[transition-state theory on ωB97M-V//r2SCAN+rVV10] amorphous SiO2 surface with an OH density of 4.1 nm⁻², reaction O-[C3H9Si]* + Hf(NEtMe)4 → O-Hf(NEtMe)3* + [C3H9Si]NEtMe (Hf(NEtMe)4 = tetrakis(ethylmethylamido)hafnium) at a full inhibitor layer of (dimethylamino)trimethylsilane (bound by SiMe3(NMe2) + H* → SiC3H9* + C2H7N; 2.8 per nm²), less one molecule per cell,, 10 Pa gas pressure, 1.45 nm² cell (remark: not checked against measurements; one patch of a glass that a learned potential made; other bonds change too; the slab has a lower form; with estimated vibrations): log10 of the net rate per site in s⁻¹ at 150 °C, ignoring competing reactions = -22.5, log10 of the net rate per site in s⁻¹ at 250 °C, ignoring competing reactions = -19.7, log10 of the net rate per site in s⁻¹ at 350 °C, ignoring competing reactions = -17.8